Computed values

zincblende magnesium selenide (F-43m, No. 216), (110)-oriented surface, 10.5 Å thick layer | PBEsol+D3 | ionization potential: 6.3 eV